Relaxed structures from a DFT study of these cases:
- tetrakis(dimethylamido)hafnium adsorbed on a full inhibitor layer of isopropanol (bound by iPrOH → C3H7O* + ½ H2; 3.4 per nm²) on bare Cu(111)
- the reaction [C3H7O]* + Hf(NMe2)4 → NMe2* + [C3H7O]Hf(NMe2)3 (Hf(NMe2)4 = tetrakis(dimethylamido)hafnium) at a full inhibitor layer of isopropanol (bound by iPrOH → C3H7O* + ½ H2; 3.4 per nm²) on bare Cu(111)
- the reaction Hf(NMe2)4 → C8H23HfN4* + H* (by C-H scission; Hf(NMe2)4 = tetrakis(dimethylamido)hafnium) at a full inhibitor layer of isopropanol (bound by iPrOH → C3H7O* + ½ H2; 3.4 per nm²) on bare Cu(111)
- the reaction Hf(NMe2)4 → Hf(NMe2)3* + NMe2* (Hf(NMe2)4 = tetrakis(dimethylamido)hafnium) at a full inhibitor layer of isopropanol (bound by iPrOH → C3H7O* + ½ H2; 3.4 per nm²) on bare Cu(111)
- tetrakis(dimethylamido)hafnium adsorbed on a full inhibitor layer of isopropanol (bound by iPrOH → C3H7O* + ½ H2; 3.4 per nm²), less one molecule per cell, on bare Cu(111)
- the reaction [C3H7O]* + Hf(NMe2)4 → NMe2* + [C3H7O]Hf(NMe2)3 (Hf(NMe2)4 = tetrakis(dimethylamido)hafnium) at a full inhibitor layer of isopropanol (bound by iPrOH → C3H7O* + ½ H2; 3.4 per nm²), less one molecule per cell, on bare Cu(111)
- the reaction Hf(NMe2)4 → Hf(NMe2)3* + NMe2* (Hf(NMe2)4 = tetrakis(dimethylamido)hafnium) at a full inhibitor layer of isopropanol (bound by iPrOH → C3H7O* + ½ H2; 3.4 per nm²), less one molecule per cell, on bare Cu(111)

They can include metastable forms and reference structures, such as a clean host or a free molecule. Learned potentials proposed many of the starting structures, and made any amorphous part.

A slab (C23Cu108H59HfN4O5), relaxed in r2SCAN+rVV10 with the first 54 atoms held:
200
Lattice="13.0813 0 0 -6.5407 11.3288 0 0 0 30" pbc="T T F"
Cu 2.907 0 6
Cu 7.267 0 6
Cu 11.628 0 6
Cu 0.727 1.259 6
Cu 5.087 1.259 6
Cu 9.448 1.259 6
Cu -1.454 2.518 6
Cu 2.907 2.518 6
Cu 7.267 2.518 6
Cu 0.727 3.776 6
Cu 5.087 3.776 6
Cu 9.448 3.776 6
Cu -1.454 5.035 6
Cu 2.907 5.035 6
Cu 7.267 5.035 6
Cu -3.634 6.294 6
Cu 0.727 6.294 6
Cu 5.087 6.294 6
Cu -1.454 7.553 6
Cu 2.907 7.553 6
Cu 7.267 7.553 6
Cu -3.634 8.811 6
Cu 0.727 8.811 6
Cu 5.087 8.811 6
Cu -5.814 10.07 6
Cu -1.453 10.07 6
Cu 2.907 10.07 6
Cu 1.454 0 8.056
Cu 5.814 0 8.056
Cu 10.174 0 8.056
Cu -0.727 1.259 8.056
Cu 3.634 1.259 8.056
Cu 7.994 1.259 8.056
Cu 1.454 2.518 8.056
Cu 5.814 2.518 8.056
Cu 10.174 2.518 8.056
Cu -0.727 3.776 8.056
Cu 3.634 3.776 8.056
Cu 7.994 3.776 8.056
Cu -2.907 5.035 8.056
Cu 1.454 5.035 8.056
Cu 5.814 5.035 8.056
Cu -0.727 6.294 8.056
Cu 3.634 6.294 8.056
Cu 7.994 6.294 8.056
Cu -2.907 7.553 8.056
Cu 1.454 7.553 8.056
Cu 5.814 7.553 8.056
Cu -5.087 8.811 8.056
Cu -0.727 8.811 8.056
Cu 3.634 8.811 8.056
Cu -2.907 10.07 8.056
Cu 1.454 10.07 8.056
Cu 5.814 10.07 8.056
Cu 8.701 0 10.134
Cu 2.172 1.246 10.07
Cu 6.526 1.229 10.103
Cu 10.9 1.242 10.127
Cu 4.363 2.478 10.111
Cu 8.721 2.505 10.088
Cu 2.169 3.772 10.114
Cu 6.538 3.787 10.1
Cu 10.888 3.753 10.094
Cu 0.005 5.019 10.099
Cu 4.328 5.017 10.1
Cu 8.713 5.021 10.144
Cu -2.213 6.281 10.1
Cu 2.171 6.266 10.098
Cu 6.539 6.284 10.087
Cu 0.002 7.521 10.092
Cu 8.71 7.532 10.089
Cu 4.365 7.561 10.105
Cu -2.176 8.815 10.092
Cu 2.173 8.794 10.066
Cu 6.535 8.799 10.138
Cu -4.387 10.057 10.104
Cu -0.012 10.061 10.091
Cu 4.361 10.062 10.092
Cu -2.172 11.312 10.103
Cu 6.528 11.316 10.092
Cu -0.017 2.529 10.151
Cu 11.614 0.003 12.123
Cu 0.754 1.264 12.103
Cu 2.904 2.48 12.102
Cu 7.228 2.508 12.06
Cu 5.056 3.753 12.115
Cu 9.424 3.786 12.133
Cu -1.464 5.042 12.07
Cu 5.051 6.27 12.082
Cu -1.457 7.542 12.099
Cu 2.896 7.553 12.099
Cu 7.255 7.564 12.119
Cu -3.621 8.812 12.087
Cu 0.734 8.776 12.083
Cu 2.874 10.022 12.093
Cu -3.648 11.326 12.096
Cu 9.396 1.172 12.165
Cu 5.051 1.272 12.208
Cu -1.401 2.509 12.201
Cu 0.709 3.737 12.222
Cu 2.953 5.021 12.196
Cu 7.189 4.961 12.187
Cu -3.562 6.303 12.206
Cu 0.692 6.339 12.151
Cu 5.03 8.734 12.195
Cu -1.484 9.992 12.163
Cu -5.73 10.077 12.192
Cu 0.748 11.291 12.184
O 10.098 2.474 13.515
O 7.961 6.276 13.512
O 5.822 10.065 13.51
O 1.444 5.123 13.557
O -0.733 11.211 13.573
H 4.606 3.9 14.425
H 2.38 2.546 14.731
H 8.031 3.616 14.745
H 5.978 7.608 14.675
H 12.341 1.104 14.77
H 7.862 1.862 14.797
H 5.494 2.421 14.76
H 2.747 7.071 14.844
H 0.264 7.227 14.829
H -4.659 8.543 14.815
H -1.611 8.979 14.845
H 0.863 9.444 14.825
H 3.692 10.853 14.816
H 0.848 0.34 14.888
C 9.896 2.565 14.926
H -0.737 5.776 14.891
H 5.739 5.873 14.854
C 7.796 6.487 14.917
C 5.753 10.28 14.922
H 3.415 1.138 14.993
H 10.369 4.656 15.006
C 1.396 5.407 14.963
H -2.774 10.3 14.987
C -0.699 10.919 14.977
H -3.349 7.401 15.142
H 3.937 9.137 15.146
H 1.454 11.082 15.1
C 8.416 2.706 15.216
H -1.315 3.588 15.212
H 3.543 5.523 15.179
C 6.328 6.719 15.209
C 12.901 0.299 15.258
C 4.993 3.268 15.252
C 0.168 6.238 15.287
C -1.802 9.941 15.333
H 10.26 1.63 15.373
H 8.122 5.569 15.428
C 2.661 6.125 15.39
C -4.395 7.63 15.361
H 6.358 9.501 15.404
C 4.312 10.14 15.368
C 0.664 10.377 15.363
H 5.668 0.536 15.509
C 2.963 2.004 15.5
C 10.711 3.722 15.465
H 1.334 4.441 15.482
H 5.746 3.851 15.79
N 3.95 2.842 16.138
H 2.248 1.615 16.238
H -0.177 0.472 16.338
H 8.22 2.754 16.292
H 6.142 6.851 16.278
H 0.058 6.363 16.368
H -4.497 7.818 16.433
H -1.85 9.783 16.414
H 0.714 10.178 16.438
H 4.202 10.329 16.439
H 2.638 6.342 16.462
H 10.619 3.807 16.551
H 0.511 2.994 17.004
H 5.947 1.3 17.742
C 0.413 3.387 18.017
H -0.145 4.333 17.951
H 6.794 5.356 18.03
Hf 3.641 3.217 18.103
H 4.806 6.898 18.258
H 6.577 3.652 18.454
H -1.202 11.134 18.461
H -0.211 2.683 18.59
N 1.707 3.569 18.628
N 4.824 4.806 18.579
C 5.545 0.869 18.664
C 6.259 4.669 18.704
C 4.379 6.136 18.927
H 3.291 6.212 18.855
N 4.356 1.573 19.089
H 6.34 0.904 19.426
H 6.606 4.878 19.728
C 1.603 4.058 19.99
H 1.111 5.041 20.038
H 4.667 6.41 19.955
H -3.036 11.251 20.103
C 3.784 0.974 20.274
H 2.598 4.177 20.441
H 2.88 1.506 20.581
H 1.035 3.371 20.634
H 4.486 0.986 21.121

A slab (C23Cu108H59HfN4O5), relaxed in r2SCAN+rVV10 with the first 54 atoms held:
200
Lattice="13.0813 0 0 -6.5407 11.3288 0 0 0 30" pbc="T T F"
Cu 2.907 0 6
Cu 7.267 0 6
Cu 11.628 0 6
Cu 0.727 1.259 6
Cu 5.087 1.259 6
Cu 9.448 1.259 6
Cu -1.454 2.518 6
Cu 2.907 2.518 6
Cu 7.267 2.518 6
Cu 0.727 3.776 6
Cu 5.087 3.776 6
Cu 9.448 3.776 6
Cu -1.454 5.035 6
Cu 2.907 5.035 6
Cu 7.267 5.035 6
Cu -3.634 6.294 6
Cu 0.727 6.294 6
Cu 5.087 6.294 6
Cu -1.454 7.553 6
Cu 2.907 7.553 6
Cu 7.267 7.553 6
Cu -3.634 8.811 6
Cu 0.727 8.811 6
Cu 5.087 8.811 6
Cu -5.814 10.07 6
Cu -1.453 10.07 6
Cu 2.907 10.07 6
Cu 1.454 0 8.056
Cu 5.814 0 8.056
Cu 10.174 0 8.056
Cu -0.727 1.259 8.056
Cu 3.634 1.259 8.056
Cu 7.994 1.259 8.056
Cu 1.454 2.518 8.056
Cu 5.814 2.518 8.056
Cu 10.174 2.518 8.056
Cu -0.727 3.776 8.056
Cu 3.634 3.776 8.056
Cu 7.994 3.776 8.056
Cu -2.907 5.035 8.056
Cu 1.454 5.035 8.056
Cu 5.814 5.035 8.056
Cu -0.727 6.294 8.056
Cu 3.634 6.294 8.056
Cu 7.994 6.294 8.056
Cu -2.907 7.553 8.056
Cu 1.454 7.553 8.056
Cu 5.814 7.553 8.056
Cu -5.087 8.811 8.056
Cu -0.727 8.811 8.056
Cu 3.634 8.811 8.056
Cu -2.907 10.07 8.056
Cu 1.454 10.07 8.056
Cu 5.814 10.07 8.056
Cu 8.702 0.001 10.135
Cu 2.172 1.248 10.071
Cu 6.527 1.231 10.104
Cu 10.9 1.241 10.129
Cu -0.018 2.528 10.149
Cu 4.364 2.479 10.114
Cu 8.72 2.504 10.09
Cu 2.169 3.771 10.114
Cu 6.538 3.787 10.103
Cu 10.888 3.753 10.093
Cu 0.005 5.019 10.097
Cu 4.329 5.016 10.102
Cu 8.711 5.021 10.145
Cu -2.215 6.281 10.098
Cu 2.172 6.265 10.097
Cu 6.539 6.283 10.09
Cu 0.001 7.521 10.09
Cu 8.709 7.533 10.089
Cu 4.366 7.559 10.105
Cu -2.176 8.817 10.091
Cu 2.174 8.794 10.065
Cu 6.535 8.798 10.138
Cu -4.388 10.058 10.103
Cu -0.012 10.062 10.089
Cu 4.362 10.061 10.092
Cu -2.171 11.315 10.105
Cu 6.527 11.315 10.092
Cu 11.614 0.001 12.127
Cu 0.751 1.262 12.1
Cu 2.906 2.482 12.104
Cu 7.227 2.509 12.065
Cu 5.057 3.754 12.123
Cu 9.423 3.787 12.133
Cu -1.466 5.043 12.067
Cu 0.691 6.339 12.145
Cu 5.05 6.267 12.087
Cu -1.458 7.542 12.095
Cu 2.895 7.553 12.097
Cu 7.254 7.56 12.12
Cu -3.621 8.814 12.084
Cu 0.734 8.777 12.077
Cu 2.874 10.023 12.09
Cu -3.648 11.327 12.095
Cu 9.397 1.174 12.17
Cu 5.054 1.272 12.213
Cu -1.4 2.508 12.199
Cu 0.707 3.735 12.218
Cu 2.951 5.022 12.194
Cu 7.189 4.962 12.196
Cu -3.565 6.303 12.202
Cu 5.029 8.729 12.192
Cu -1.483 9.998 12.16
Cu -5.732 10.076 12.191
Cu 0.747 11.294 12.182
O 10.109 2.484 13.514
O 7.969 6.281 13.518
O 5.819 10.05 13.509
O 1.432 5.12 13.551
O -0.718 11.196 13.584
H 2.56 2.784 14.508
H 4.809 3.847 14.582
H 5.951 7.493 14.658
H -1.515 8.907 14.698
H 0.983 9.456 14.733
H 12.419 1.056 14.818
H 7.893 1.889 14.826
H 8.055 3.643 14.765
H 2.84 6.992 14.822
H 0.354 7.277 14.776
H -4.701 8.598 14.765
H 3.704 10.883 14.807
H 3.243 1.196 14.884
H 5.496 2.261 14.858
C 9.927 2.597 14.926
H -2.673 4.687 14.941
H -0.721 5.883 14.905
C 7.847 6.516 14.924
C 5.74 10.232 14.924
H 0.89 0.221 14.951
C 1.394 5.41 14.956
H -3.334 7.512 15.039
C -0.646 10.846 14.973
H 5.828 5.78 15.055
H 3.883 9.153 15.099
H -2.7 10.17 15.055
H 1.496 11.108 15.071
C 8.45 2.736 15.234
H -1.28 3.623 15.203
H 3.541 5.401 15.165
C 12.936 0.218 15.299
C 2.888 2.135 15.344
C 0.214 6.311 15.27
C 6.382 6.694 15.271
C -4.375 7.702 15.309
C -1.699 9.805 15.298
C 4.291 10.136 15.35
C 0.747 10.354 15.315
H 10.302 1.671 15.383
C 5.059 3.123 15.384
C 10.742 3.768 15.436
H 8.231 5.625 15.442
C 2.698 6.058 15.378
H 6.309 9.42 15.393
H 1.28 4.452 15.481
H 5.688 0.43 15.552
H 1.998 1.893 15.937
H 5.833 3.567 16.014
N 3.903 2.758 16.158
H 8.27 2.785 16.312
H 0.129 6.482 16.347
H 6.249 6.949 16.326
H -0.156 0.367 16.383
H 2.685 6.283 16.448
H -4.428 7.902 16.383
H -1.67 9.529 16.355
H 0.826 10.112 16.379
H 4.173 10.305 16.423
H 10.632 3.889 16.517
H 4.234 0.191 17.469
H -0.014 4.398 17.484
H 0.556 2.73 17.632
H 4.78 5.315 17.62
H -3.855 10.713 17.752
H 6.48 5.001 17.973
Hf 3.475 3.014 18.142
C 0.502 3.694 18.152
C -3.046 11.283 18.236
C 5.479 5.051 18.429
N 1.822 4.158 18.526
H 1.313 6.214 18.578
N 3.005 1.169 18.855
H -0.141 3.55 19.035
H -2.571 10.615 18.971
N 5.101 3.797 19.05
H 5.476 5.89 19.142
C 1.762 5.431 19.208
H 1.14 0.347 19.437
H 2.763 5.764 19.494
H 7.036 3.266 19.71
C 2.001 0.889 19.861
C 6.012 3.395 20.094
H 1.157 5.371 20.126
H 1.629 1.816 20.302
H 5.691 2.448 20.528
H 2.407 0.266 20.673
H 6.06 4.143 20.899

A slab (C23Cu108H59HfN4O5), relaxed in r2SCAN+rVV10 with the first 54 atoms held:
200
Lattice="13.0813 0 0 -6.5407 11.3288 0 0 0 30" pbc="T T F"
Cu 2.907 0 6
Cu 7.267 0 6
Cu 11.628 0 6
Cu 0.727 1.259 6
Cu 5.087 1.259 6
Cu 9.448 1.259 6
Cu -1.454 2.518 6
Cu 2.907 2.518 6
Cu 7.267 2.518 6
Cu 0.727 3.776 6
Cu 5.087 3.776 6
Cu 9.448 3.776 6
Cu -1.454 5.035 6
Cu 2.907 5.035 6
Cu 7.267 5.035 6
Cu -3.634 6.294 6
Cu 0.727 6.294 6
Cu 5.087 6.294 6
Cu -1.454 7.553 6
Cu 2.907 7.553 6
Cu 7.267 7.553 6
Cu -3.634 8.811 6
Cu 0.727 8.811 6
Cu 5.087 8.811 6
Cu -5.814 10.07 6
Cu -1.453 10.07 6
Cu 2.907 10.07 6
Cu 1.454 0 8.056
Cu 5.814 0 8.056
Cu 10.174 0 8.056
Cu -0.727 1.259 8.056
Cu 3.634 1.259 8.056
Cu 7.994 1.259 8.056
Cu 1.454 2.518 8.056
Cu 5.814 2.518 8.056
Cu 10.174 2.518 8.056
Cu -0.727 3.776 8.056
Cu 3.634 3.776 8.056
Cu 7.994 3.776 8.056
Cu -2.907 5.035 8.056
Cu 1.454 5.035 8.056
Cu 5.814 5.035 8.056
Cu -0.727 6.294 8.056
Cu 3.634 6.294 8.056
Cu 7.994 6.294 8.056
Cu -2.907 7.553 8.056
Cu 1.454 7.553 8.056
Cu 5.814 7.553 8.056
Cu -5.087 8.811 8.056
Cu -0.727 8.811 8.056
Cu 3.634 8.811 8.056
Cu -2.907 10.07 8.056
Cu 1.454 10.07 8.056
Cu 5.814 10.07 8.056
Cu 8.702 0.005 10.134
Cu 2.172 1.246 10.063
Cu 6.528 1.234 10.094
Cu 10.901 1.242 10.132
Cu -0.015 2.529 10.143
Cu 4.368 2.497 10.117
Cu 8.723 2.507 10.086
Cu 2.177 3.78 10.122
Cu 6.531 3.791 10.114
Cu 10.892 3.754 10.093
Cu 0.005 5.021 10.095
Cu 4.333 5.016 10.078
Cu 8.713 5.022 10.141
Cu -2.211 6.285 10.099
Cu 2.181 6.259 10.109
Cu 6.533 6.28 10.101
Cu 0.005 7.521 10.089
Cu 4.368 7.55 10.112
Cu 8.711 7.535 10.088
Cu -2.173 8.819 10.093
Cu 2.174 8.797 10.062
Cu 6.535 8.799 10.137
Cu -4.389 10.056 10.102
Cu -0.013 10.065 10.091
Cu 4.361 10.062 10.091
Cu -2.173 11.316 10.098
Cu 6.526 11.313 10.092
Cu 0.745 1.259 12.097
Cu 2.893 2.465 12.09
Cu 7.231 2.505 12.056
Cu 9.434 3.784 12.127
Cu -1.461 5.047 12.067
Cu 0.697 6.337 12.146
Cu 5.048 6.266 12.118
Cu -1.453 7.549 12.099
Cu 2.883 7.569 12.09
Cu 7.251 7.559 12.117
Cu -3.619 8.815 12.085
Cu 0.729 8.782 12.078
Cu 2.872 10.03 12.087
Cu -3.65 11.321 12.09
Cu 5.073 11.327 12.131
Cu 9.397 1.179 12.173
Cu 5.052 1.275 12.179
Cu -1.398 2.509 12.202
Cu 0.711 3.737 12.209
Cu 5.062 3.748 12.188
Cu 2.952 5.012 12.245
Cu 7.224 4.957 12.193
Cu -3.56 6.307 12.2
Cu 5.027 8.731 12.185
Cu -1.484 10.008 12.171
Cu -5.736 10.075 12.193
Cu 0.746 11.296 12.177
H 4.449 5.02 13.134
O 10.1 2.492 13.537
O 7.973 6.299 13.534
O 5.807 10.039 13.527
O 1.388 5.136 13.6
O -0.713 11.234 13.602
H 2.411 2.705 14.405
H 5.176 2.41 14.493
H 0.343 7.334 14.735
H 5.894 7.367 14.694
H 8.054 3.697 14.774
H 2.841 7.013 14.819
H -4.814 8.648 14.753
H -1.517 8.983 14.78
H 0.977 9.502 14.766
H 3.72 10.996 14.801
H -0.56 1.011 14.871
H 3.1 1.147 14.892
H 7.872 1.945 14.859
C 9.919 2.633 14.939
H -2.668 4.721 14.926
H -0.749 5.967 14.946
C 7.866 6.537 14.934
C 5.702 10.198 14.938
H 0.929 0.069 15.02
C 1.36 5.465 14.986
H -3.381 7.652 15.015
H 3.768 9.251 15.042
C -0.628 10.919 14.989
H 5.904 5.664 15.135
H -2.691 10.257 15.101
H 1.518 11.15 15.07
H -1.282 3.653 15.186
H 3.513 5.429 15.212
C 2.741 2.108 15.274
C 8.441 2.792 15.254
C 0.196 6.397 15.28
C 6.4 6.62 15.317
C -4.427 7.78 15.3
C 4.24 10.193 15.333
C 0.76 10.413 15.335
C 12.971 0.134 15.352
H 10.286 1.714 15.42
C 4.963 2.895 15.447
C 10.744 3.807 15.431
C 2.675 6.101 15.404
H 6.204 9.345 15.412
C -1.69 9.898 15.355
H 1.222 4.524 15.543
H 8.32 5.68 15.455
H 5.731 0.524 15.551
H 1.872 1.932 15.914
H 5.746 3.457 15.944
N 3.781 2.814 16.009
H 8.273 2.858 16.334
H 0.128 6.626 16.349
H -0.134 0.268 16.439
H 6.277 6.898 16.368
H -4.479 7.983 16.374
H -1.657 9.652 16.421
H 0.843 10.187 16.403
H 4.112 10.338 16.41
H 10.644 3.944 16.512
H 2.654 6.367 16.466
H -0.073 4.62 17.468
H 0.46 2.947 17.629
H -3.492 10.854 17.621
H 4.462 0.578 17.672
H 4.688 5.393 17.669
H 6.378 4.954 17.908
Hf 3.29 3.119 18.08
C 0.426 3.916 18.144
C 3.622 0.201 18.269
C 5.406 5.021 18.417
N 1.76 4.365 18.508
H 1.303 6.429 18.522
N 2.799 1.293 18.763
N 4.986 3.736 18.947
H 1.037 0.146 18.957
H -0.212 3.789 19.031
H -2.497 10.935 19.091
C 1.736 5.651 19.169
H 5.484 5.789 19.199
H 6.919 3.048 19.432
H 2.746 5.963 19.441
C 1.677 0.822 19.543
H 1.068 1.66 19.884
C 5.927 3.174 19.887
H 1.134 5.619 20.088
H 5.579 2.199 20.23
H 2.014 0.265 20.429
H 6.05 3.82 20.768

A slab (C23Cu108H59HfN4O5), relaxed in r2SCAN+rVV10 with the first 54 atoms held:
200
Lattice="13.0813 0 0 -6.5407 11.3288 0 0 0 30" pbc="T T F"
Cu 2.907 0 6
Cu 7.267 0 6
Cu 11.628 0 6
Cu 0.727 1.259 6
Cu 5.087 1.259 6
Cu 9.448 1.259 6
Cu -1.454 2.518 6
Cu 2.907 2.518 6
Cu 7.267 2.518 6
Cu 0.727 3.776 6
Cu 5.087 3.776 6
Cu 9.448 3.776 6
Cu -1.454 5.035 6
Cu 2.907 5.035 6
Cu 7.267 5.035 6
Cu -3.634 6.294 6
Cu 0.727 6.294 6
Cu 5.087 6.294 6
Cu -1.454 7.553 6
Cu 2.907 7.553 6
Cu 7.267 7.553 6
Cu -3.634 8.811 6
Cu 0.727 8.811 6
Cu 5.087 8.811 6
Cu -5.814 10.07 6
Cu -1.453 10.07 6
Cu 2.907 10.07 6
Cu 1.454 0 8.056
Cu 5.814 0 8.056
Cu 10.174 0 8.056
Cu -0.727 1.259 8.056
Cu 3.634 1.259 8.056
Cu 7.994 1.259 8.056
Cu 1.454 2.518 8.056
Cu 5.814 2.518 8.056
Cu 10.174 2.518 8.056
Cu -0.727 3.776 8.056
Cu 3.634 3.776 8.056
Cu 7.994 3.776 8.056
Cu -2.907 5.035 8.056
Cu 1.454 5.035 8.056
Cu 5.814 5.035 8.056
Cu -0.727 6.294 8.056
Cu 3.634 6.294 8.056
Cu 7.994 6.294 8.056
Cu -2.907 7.553 8.056
Cu 1.454 7.553 8.056
Cu 5.814 7.553 8.056
Cu -5.087 8.811 8.056
Cu -0.727 8.811 8.056
Cu 3.634 8.811 8.056
Cu -2.907 10.07 8.056
Cu 1.454 10.07 8.056
Cu 5.814 10.07 8.056
Cu 8.704 0.014 10.129
Cu 6.519 1.24 10.087
Cu 10.899 1.242 10.13
Cu 2.19 1.266 10.093
Cu -0.017 2.505 10.092
Cu 4.347 2.492 10.139
Cu 8.724 2.506 10.081
Cu 2.21 3.76 10.138
Cu 6.537 3.788 10.094
Cu 10.894 3.756 10.081
Cu 0.012 5.029 10.087
Cu 4.333 5.022 10.056
Cu 8.715 5.022 10.132
Cu -2.212 6.284 10.094
Cu 2.18 6.265 10.126
Cu 6.533 6.285 10.093
Cu 0.003 7.521 10.086
Cu 4.342 7.55 10.133
Cu 8.713 7.538 10.085
Cu -2.17 8.816 10.097
Cu 2.18 8.779 10.088
Cu 6.537 8.796 10.13
Cu -4.384 10.064 10.106
Cu -0.011 10.063 10.091
Cu 4.363 10.065 10.077
Cu -2.177 11.315 10.101
Cu 6.538 11.314 10.094
Cu 7.238 2.512 12.049
Cu 11.618 0.01 12.113
Cu 0.743 1.262 12.086
Cu 0.726 3.755 12.078
Cu 5.083 3.779 12.112
Cu 9.439 3.782 12.109
Cu -1.444 5.042 12.068
Cu 5.067 6.265 12.093
Cu -1.453 7.542 12.109
Cu 7.255 7.561 12.121
Cu -3.622 8.812 12.089
Cu 0.7 8.793 12.069
Cu 2.871 10.049 12.072
Cu -3.654 11.321 12.097
Cu 9.409 1.203 12.185
Cu 5.043 1.309 12.159
Cu -1.379 2.524 12.172
Cu 2.925 5.005 12.226
Cu 7.241 4.958 12.184
Cu -3.552 6.303 12.18
Cu 0.659 6.266 12.183
Cu 2.862 7.591 12.219
Cu 5.021 8.728 12.153
Cu -1.498 9.995 12.189
Cu -5.741 10.071 12.197
Cu 0.762 11.31 12.165
Cu 2.867 2.462 12.373
H 4.518 5.025 13.086
O 5.79 0.006 13.494
O 10.184 2.547 13.525
O 8 6.276 13.507
O 5.757 10.015 13.483
O 2.054 6.342 13.62
H 0.43 2.532 14.267
C 3.152 2.712 14.427
H 3.251 3.805 14.36
H 4.134 2.273 14.62
H 3.434 9.878 14.612
H 10.479 0.232 14.717
H -2.867 4.974 14.662
H 5.968 7.313 14.744
H 8.065 3.454 14.806
H -1.305 4.177 14.805
C 5.817 0.03 14.92
H -0.249 0.8 14.939
C 10.119 2.834 14.922
C 7.906 6.437 14.923
H -4.813 8.56 14.881
C 5.543 10.153 14.89
H 0.982 4.011 15.046
H 5.935 5.578 15.043
H -0.128 5.796 15.034
C 1.963 6.352 15.044
H -3.349 7.574 15.021
H 0.366 9.526 15.038
H 1.393 10.959 15.003
H 3.659 0.052 15.057
H 0.166 7.523 15.12
C 4.106 10.563 15.13
H 5.935 1.081 15.229
H 8.28 1.748 15.209
C 0.91 2.929 15.191
C -2.326 4.182 15.188
H 3.859 7.361 15.19
H -2.154 9.773 15.175
H -5.539 10.911 15.157
C 6.444 6.505 15.309
C -4.39 7.662 15.346
H 10.708 2.068 15.447
N 2.196 2.319 15.388
C 8.677 2.751 15.382
H 2.317 5.373 15.407
H 8.354 5.552 15.391
H 2.444 8.404 15.417
H 5.73 9.177 15.356
C 0.463 10.551 15.404
C 6.516 11.177 15.416
C 0.521 6.553 15.473
C -2.032 10.822 15.464
C 2.862 7.421 15.628
H 0.233 2.737 16.029
H 5.979 3.419 16.127
H 3.855 10.567 16.195
H -2.301 4.414 16.257
H 8.584 2.988 16.446
H 6.315 6.694 16.378
H -4.411 7.782 16.432
H 4.441 4.202 16.485
H 0.52 10.532 16.495
H 6.438 11.294 16.501
H 0.424 6.516 16.562
H -2.044 10.886 16.556
H 2.945 7.308 16.713
H -4.289 10.219 16.819
C 5.264 3.631 16.935
Hf 2.801 2.074 17.369
H 6.635 1.413 17.533
N 4.779 2.418 17.562
H 5.762 4.293 17.66
C -4.384 10.299 17.9
C 5.83 1.688 18.231
H -0.14 4.177 18.231
H -5.38 9.917 18.178
N 2.352 0.332 18.342
H 0.104 2.427 18.373
N 1.882 3.557 18.412
H -3.642 9.623 18.354
H 1.887 5.67 18.494
H 5.435 0.771 18.672
C 0.474 3.401 18.714
H 3.469 4.895 18.698
C 2.406 4.8 18.927
H 6.287 2.286 19.034
C 2.216 0.425 19.787
H 0.285 3.456 19.798
H 2.29 4.866 20.02
H 1.217 0.105 20.122
H 2.369 1.453 20.13
H -3.589 11.116 20.3
